Simulation summary

According to r²SCAN, arsenious oxide (Cc) has a calculated minimum direct energy gap of 4.35 eV. When As2O3 (monoclinic, P21/c) is measured, the band gap is 4.0 eV.